Q: What does G0W0+BSE give for scheelite-type calcium molybdate (I4_1/a, no. 88)?
A: The ground-state direct-exciton binding energy is 1.615 eV, the optical gap (lowest bright exciton) is 4.606 eV and the n(589 nm) with excitonic effects is 1.975.
In the lab, CaMoO4 (I41/a) shows a refractive index of 1.97 (powellite, at 589 nm, single listed index).

Q: What does HSE06+BSE give for Cu1 La1 O2 (P6_3/mmc, no. 194) ((0001) in-plane biaxial strain of -0.5%) (remark: doubtful)?
A: The ground-state direct-exciton binding energy is 0.766 eV, the optical gap (lowest bright exciton) is 3.386 eV and the n(589 nm) with excitonic effects is 2.293.

Q: What does HSE06+BSE give for S1 Se1 Si1 (Ima2, no. 46) (+2% equibiaxial strain in (010), other strain components zero)?
A: The ground-state direct-exciton binding energy is 1.170 eV and the n(589 nm) with excitonic effects is 2.220.

Q: What does HSE06+BSE give for Cl6 Rb2 S1 (Fm-3m, no. 225) (+0.5% strain applied along the [111] axis)?
A: The ground-state direct-exciton binding energy is 1.040 eV and the optical gap (lowest bright exciton) is 2.410 eV.

Q: What does HSE06+BSE give for F4 O2 Rb2 Te1 (I4/m, no. 87) (-1.6% strain applied along the [001] axis)?
A: The ground-state direct-exciton binding energy is 3.173 eV and the optical gap (lowest bright exciton) is 2.748 eV.

Task: estimate the G0W0+BSE result for germyl chloride (GeH3Cl) (Cmc2_1, no. 36).
Answer: ground-state direct-exciton binding energy 1.556 eV, optical gap (lowest bright exciton) 6.814 eV and n(589 nm) with excitonic effects 1.655

Task: estimate the HSE06+BSE result for lithium iodate (LiIO3) (P6_3, no. 173).
Answer: ground-state direct-exciton binding energy 1.117 eV, optical gap (lowest bright exciton) 4.220 eV and n(589 nm) with excitonic effects 2.079
Experimentally, it has a refractive index of 1.86 (single crystal).

Q: What does HSE06+BSE give for aluminium niobate (AlNbO4) (F-43m, no. 216)?
A: The ground-state direct-exciton binding energy is 2.875 eV, the optical gap (lowest bright exciton) is 4.183 eV and the n(589 nm) with excitonic effects is 1.613.

Q: What does HSE06+BSE give for Al1 O4 Rb1 Si1 (I-4, no. 82)?
A: The ground-state direct-exciton binding energy is 0.985 eV and the n(589 nm) with excitonic effects is 1.605.
Experimentally, Al1 O4 Rb1 Si1 (isometric) has a refractive index of 1.531 (at 589 nm).

Task: estimate the HSE06+BSE result for CaF2 (Fm-3m).
Answer: ground-state direct-exciton binding energy 1.317 eV, optical gap (lowest bright exciton) 8.383 eV and n(589 nm) with excitonic effects 1.573
Measurements on it find an exciton binding energy of 1 eV (single crystal, from exciton peak to conduction band bottom, spectra accuracy about 0.6 eV, X-ray emission/quantum yield spectra) and a refractive index of 1.43 (typical value).

Task: estimate the G0W0+BSE result for wolframite-type scandium tantalate (P2/c, no. 13).
Answer: ground-state direct-exciton binding energy 0.697 eV, optical gap (lowest bright exciton) 5.957 eV and n(589 nm) with excitonic effects 2.202

Q: What does G0W0+BSE give for indium tantalate (InTaO4) (C2/m, no. 12)?
A: The ground-state direct-exciton binding energy is 0.735 eV and the n(589 nm) with excitonic effects is 2.089.

Task: estimate the HSE06+BSE result for YTaO4 (I41/amd).
Answer: ground-state direct-exciton binding energy 0.822 eV, optical gap (lowest bright exciton) 5.483 eV and n(589 nm) with excitonic effects 2.015

Q: What does G0W0+BSE give for NaHO (Cmc21)?
A: The ground-state direct-exciton binding energy is 1.201 eV, the optical gap (lowest bright exciton) is 6.456 eV and the n(589 nm) with excitonic effects is 1.545.
Experiment gives NaHO (orthorhombic, Cmcm) a refractive index of 1.457 (at 589 nm, least principal value).

Q: What does G0W0+BSE give for Br1 F2 K1 (P6_3/mmc, no. 194)?
A: The ground-state direct-exciton binding energy is 3.695 eV, the optical gap (lowest bright exciton) is 5.660 eV and the n(589 nm) with excitonic effects is 1.477.

Q: What does HSE06+BSE give for bismuth niobate (BiNbO4) (C2/c, no. 15) ((001) in-plane biaxial strain of +2%)?
A: The ground-state direct-exciton binding energy is 0.354 eV, the optical gap (lowest bright exciton) is 3.701 eV and the n(589 nm) with excitonic effects is 2.570.

Q: What does HSE06+BSE give for LaBiV2O8 (I-4m2) (remark: doubtful)?
A: The ground-state direct-exciton binding energy is 1.337 eV, the optical gap (lowest bright exciton) is 3.663 eV and the n(589 nm) with excitonic effects is 2.257.

Q: What does G0W0+BSE give for ZrAs2O6F2 (P-3m1) (at 8 GPa)?
A: The ground-state direct-exciton binding energy is 0.805 eV and the n(589 nm) with excitonic effects is 1.839.

Task: estimate the HSE06+BSE result for Al2 B2 Ca1 O7 (R32, no. 155) (P = 4 GPa).
Answer: ground-state direct-exciton binding energy 1.185 eV, optical gap (lowest bright exciton) 5.470 eV and n(589 nm) with excitonic effects 1.644

Q: What does HSE06+BSE give for calcium orthovanadate (Ca3V2O8) (C2/m, no. 12)?
A: The ground-state direct-exciton binding energy is 1.776 eV, the optical gap (lowest bright exciton) is 3.902 eV and the n(589 nm) with excitonic effects is 2.048.
In the lab, Ca3V2O8 (R3c) shows a refractive index of 1.89 (single crystal, about 2% Nd).

Q: What does HSE06+BSE give for strontium peroxide (SrO2) (Pa-3, no. 205)?
A: The ground-state direct-exciton binding energy is 2.634 eV and the optical gap (lowest bright exciton) is 2.468 eV.

Q: What does evGW+BSE give for I4 Li1 Sc1 (P2/m, no. 10)?
A: The ground-state direct-exciton binding energy is 0.798 eV, the optical gap (lowest bright exciton) is 3.887 eV and the n(589 nm) with excitonic effects is 2.032.

Task: estimate the HSE06+BSE result for beryllia (BeO) (Pm-3n, no. 223) (P = 5 GPa).
Answer: ground-state direct-exciton binding energy 0.731 eV, optical gap (lowest bright exciton) 6.388 eV and n(589 nm) with excitonic effects 1.661
Experimentally, BeO (phase not stated) at ambient pressure has a refractive index of 1.73 (at 589 nm, single value). Experimentally, BeO (wurtzite, P63mc) at ambient pressure has an exciton binding energy of 175 meV.

Task: estimate the HSE06+BSE result for potassium azide (KN3) (P4/mmm, no. 123).
Answer: ground-state direct-exciton binding energy 2.934 eV